First-principles data

crystal	space group	method	result
CaY5	Amm2	r²SCAN	largest magnetic moment from the spin density integrated over an atomic sphere 0.40 μB
Pd9AuZn2	P4/mmm	r²SCAN	cell volume per atom 14.8 Å³ per atom